Computed values

low-density amorphous InGaZnO$_4$ (5.53 g/cm³), Ga atom (with a share of the trapped electrons; neighbours O at 1.85, 1.86 and 1.88 Å; nearest metal In at 2.69 Å; 1.16 Å from the defect) at an O vacancy (charge 0; the missing O was bonded to 2 In and 1 Ga; nearest metals Ga at 1.2 Å, In at 1.8 Å, In at 2.6 Å, Ga at 3.3 Å and Zn at 3.6 Å) | HSE06 ΔSCF on r2SCAN geometries (remark: not checked against measurements; a learned potential made the glass) | Ga 2p BE shift vs. mean Ga BE of the defect-free film -0.87 eV